We ran r²SCAN on Pd₂RuSi₅Ti in P3m1 and found that its theoretical density is 5.858 g/cm^3, its average distance from each atom to its closest neighbor is 2.458 Å, its lattice parameter along the a axis is 3.993 Å, its unit-cell parameter c is 10.31 Å and its mean Pd-site bond distance (CN = 8) is 2.509 Å.
When HgS (mercury(II) sulfide) in P3₁21 is calculated with r2SCAN+D3(BJ), the theoretical density is 9.177 g/cm^3, the average distance from each atom to its closest neighbor is 2.659 Å, the lattice parameter along the a axis is 3.897 Å, the unit-cell parameter c is 9.600 Å and the shortest Hg–X distance (X any atom) is 2.659 Å. In experiments on HgS (P3121), the density is 8.09 g/cm³ (vermilion) and a = 4.149, c = 9.495 Å (α, cinnabar).
When Ba₂C₄Sc in I4/mmm is calculated with r²SCAN, the theoretical density is 4.340 g/cm^3, the average distance from each atom to its closest neighbor is 2.424 Å, the lattice parameter along the a axis is 4.351 Å, the unit-cell parameter c is 14.86 Å and the mean first-shell distance at the C site is 2.171 Å.
We ran r²SCAN on Pb₄PdPtSr₂ in Amm2 and found that its theoretical density is 10.09 g/cm^3, its average distance from each atom to its closest neighbor is 2.975 Å, its lattice parameter along the a axis is 7.929 Å, its lattice parameter b is 4.606 Å, its unit-cell parameter c is 11.77 Å and its mean Sr-site bond distance (CN = 13) is 3.576 Å.
We ran PBEsol on Au₆NbZn in P4/mmm and found that its theoretical density is 16.51 g/cm^3, its average distance from each atom to its closest neighbor is 2.786 Å and its mean Nb-site bond distance (CN = 12) is 2.967 Å.
We ran PBEsol on B₄MoRu₂ in Immm and found that its theoretical density is 8.874 g/cm^3, its average distance from each atom to its closest neighbor is 1.995 Å, its lattice parameter along the a axis is 2.982 Å, its lattice parameter b is 3.274 Å, its unit-cell parameter c is 13.09 Å and its mean Ru-site bond distance (CN = 7) is 2.236 Å.
We ran r²SCAN on AgAsSr in P6̄m2 and found that its theoretical density is 5.908 g/cm^3, its average distance from each atom to its closest neighbor is 2.857 Å, its lattice parameter along the a axis is 4.491 Å, its unit-cell parameter c is 4.351 Å and its mean Ag-site bond distance (CN = 3) is 2.593 Å.
When C₃Ta₃W₂Zr in P3m1 is calculated with r²SCAN, the theoretical density is 13.93 g/cm^3, the average distance from each atom to its closest neighbor is 2.175 Å, the lattice parameter along the a axis is 3.116 Å, the unit-cell parameter c is 14.71 Å and the mean Zr-site bond distance (CN = 3) is 2.279 Å.
When AlRu₂Y₃ in P4/mmm is calculated with PBEsol, the theoretical density is 6.759 g/cm^3, the average distance from each atom to its closest neighbor is 2.928 Å, the lattice parameter along the a axis is 3.424 Å, the unit-cell parameter c is 10.39 Å and the mean Al-site bond distance (CN = 14) is 3.245 Å.
We ran r²SCAN on Au₅Si in C2/m and found that its theoretical density is 15.77 g/cm^3, its lattice parameter along the a axis is 9.773 Å, its unit-cell parameter c is 5.923 Å, its β (conventional cell) is 118.0 ° and its mean Au-site bond distance (CN = 12) is 3.013 Å.
We ran r²SCAN on Sr2PbH8 in C2/m and found that its theoretical density is 3.864 g/cm^3, its average distance from each atom to its closest neighbor is 2.113 Å, its lattice parameter along the a axis is 10.07 Å, its lattice parameter b is 7.613 Å, its unit-cell parameter c is 4.639 Å and its β (conventional cell) is 109.4 °.
We ran r²SCAN on Ca3SrNb2O9 in P-3m1 and found that its theoretical density is 3.961 g/cm^3, its average distance from each atom to its closest neighbor is 2.083 Å, its lattice parameter along the a axis is 5.664 Å, its unit-cell parameter c is 8.114 Å and its mean Sr-site bond distance (CN = 6) is 2.424 Å.
When AlB₄Mn₂Mo in Pmmm is calculated with r²SCAN, the theoretical density is 6.181 g/cm^3, the average distance from each atom to its closest neighbor is 1.977 Å, the lattice parameter along the a axis is 2.983 Å, the lattice parameter b is 3.055 Å, the unit-cell parameter c is 8.137 Å and the mean Mo-site bond distance (CN = 12) is 2.360 Å.
When Mo4NiGaC2 in P-6m2 is calculated with r²SCAN, the theoretical density is 8.622 g/cm^3, the average distance from each atom to its closest neighbor is 2.253 Å, the lattice parameter along the a axis is 3.068 Å, the unit-cell parameter c is 12.66 Å and the mean Mo-site bond distance (CN = 3) is 2.107 Å.
We ran r²SCAN on N₂NbTa in Pm (Pm configuration, 33% heteroatomic pairs) and found that its theoretical density is 10.96 g/cm^3, its average distance from each atom to its closest neighbor is 2.082 Å, its lattice parameter along the a axis is 9.033 Å, its lattice parameter b is 2.912 Å, its unit-cell parameter c is 10.44 Å and its β (conventional cell) is 90.00 °.
When La₂MgTe₄ in R3̄m is calculated with r2SCAN+D3(BJ), the theoretical density is 5.427 g/cm^3, the average distance from each atom to its closest neighbor is 3.069 Å, the lattice parameter along the a axis is 4.514 Å, the unit-cell parameter c is 42.27 Å and the mean La-site bond distance (CN = 6) is 3.231 Å.
We ran PBEsol on CoAu2Pd in P4/mmm (remark: doubtful) and found that its theoretical density is 15.72 g/cm^3.
When PtS₂TaTe₂ in P3m1 is calculated with r2SCAN+D3(BJ), the theoretical density is 8.354 g/cm^3, the average distance from each atom to its closest neighbor is 2.552 Å, the lattice parameter along the a axis is 3.658 Å, the unit-cell parameter c is 11.93 Å and the mean Pt-site bond distance (CN = 3) is 2.449 Å.
When Ba₃F₈O₆PbW₂ in P1 is calculated with r²SCAN, the theoretical density is 6.630 g/cm^3, the average distance from each atom to its closest neighbor is 2.145 Å, the lattice parameter along the a axis is 7.158 Å, the lattice parameter b is 7.345 Å, the unit-cell parameter c is 7.404 Å and the mean Pb-site bond distance (CN = 8) is 2.675 Å.
When Nb₂S₂Se₈W₃ in P3m1 is calculated with r2SCAN+rVV10, the theoretical density is 7.673 g/cm^3, the average distance from each atom to its closest neighbor is 2.534 Å, the lattice parameter along the a axis is 3.379 Å, the unit-cell parameter c is 31.38 Å and the mean W-site bond distance (CN = 6) is 2.532 Å.
We ran r²SCAN on CSi₅Sn₂ in Cmm2 and found that its theoretical density is 3.971 g/cm^3, its average distance from each atom to its closest neighbor is 2.214 Å, its lattice parameter along the a axis is 7.617 Å, its lattice parameter b is 7.763 Å, its unit-cell parameter c is 5.513 Å and its mean C-site bond distance (CN = 4) is 2.151 Å.
When CoGe₃Pd₂Zr₃ in Amm2 is calculated with r²SCAN, the theoretical density is 8.507 g/cm^3, the average distance from each atom to its closest neighbor is 2.561 Å, the lattice parameter along the a axis is 3.887 Å, the lattice parameter b is 11.77 Å, the unit-cell parameter c is 6.513 Å and the mean first-shell distance at the Zr site is 3.083 Å.
When BaFeO₆Se in P312 is calculated with r²SCAN, the theoretical density is 5.033 g/cm^3, the average distance from each atom to its closest neighbor is 1.914 Å, the lattice parameter along the a axis is 4.923 Å, the unit-cell parameter c is 5.788 Å and the mean Se-site bond distance (CN = 6) is 1.812 Å.
We ran r²SCAN on AlCo₂Pd₂Ti₂Zn in P4̄m2 and found that its theoretical density is 8.046 g/cm^3, its average distance from each atom to its closest neighbor is 2.600 Å, its lattice parameter along the a axis is 3.955 Å, its unit-cell parameter c is 6.845 Å and its mean Pd-site bond distance (CN = 8) is 2.615 Å.